DFT results

Task: estimate the r²SCAN+rVV10 result for the etch step *Cu + *Br → CuBr(g) (the Cu is an adatom, and takes Br from the terrace) on Cu(100) at a terrace loading of 1.0 Br/nm² (1.01 nm² cell).
Answer: Cu-Br separation at the saddle point (bond formed in the reaction) 2.99 Å, length of the shortest of 3 scissile Cu-Br bonds in the transition-state geometry 2.47 Å, Cu–Br separation at the saddle point (longest of 3 bonds broken in the reaction) 3.33 Å and lower bound on the barrier's imaginary frequency along the reaction coordinate at the transition state 42 cm-1